DFT results

With r2SCAN-D4//rev-vdW-DF2, we obtain for gaseous Al2(C11H23NO3)2(Me)2 in the saturated vapor over solid Al2(C11H23NO3)2(Me)2 (C11H23NO3 has SMILES COCCN(CC(C)(C)[O-])CC(C)(C)[O-]) (molecular crystal, space group P-1, 1 formula unit per primitive cell) (remark: the same calculation in rev-vdW-DF2 missed its lab check on differences between like compounds; melting and decomposition are ignored; this method overstates metal-organics' vapor pressures, on average over tenfold) an amount fraction at the temperature at which the equilibrium vapour pressure is 1 Torr of 1.